Simulation summary

Within r²SCAN+rVV10, C15H13F in #9 is found to have a hydrostatic pressure coefficient of the energy gap of -77.8 meV/GPa, a calculated V(dE_g/dV) of 0.87 eV, a calculated direct-gap volume deformation potential a_V of 0.66 eV and an incompressibility K of 11.2 GPa.
La2ScCrS6 (lanthanum scandium chromium sulfide) in #14 was studied in HSE06 hybrid DFT, where its calculated VBM–CBM gap equals 2.04 eV.